Calculated properties

- ScAlTa2O8 (space group P1): DFT (r2SCAN) average bond length from Al to its 7 closest atoms 2.080 angstrom